With PBEsol+D3, we obtain for In2RbCsBr6 (Cm, No. 8) (remark: doubtful) a hole mass (harmonic mean over directions) of 1.562 m_e.